Calculated properties

CaNi4As2 (P42/mnm, tetragonal) | r²SCAN | crystallographic density Dx 7.22 g/cm^3 | formation energy with respect to competing phases 16 meV/atom | cohesion energy 4.31 eV per atom | density of states at the Fermi energy 0.70 per eV per atom